At the r2SCAN ΔSCF on HSE06 geometries level, the mean line of the regular Ga atoms inside the β-Ga2O3 in a stack of β-Ga<sub>2</sub>O<sub>3</sub>(001) capped with amorphous SiO<sub>2</sub> (remark: one small model of the interface) shows a difference of the Ga 2p binding energy from that of gaseous GaCl3 (the solid's counted from the valence band maximum of β-Ga2O3, and the gas's from the vacuum level) of -10.80 eV.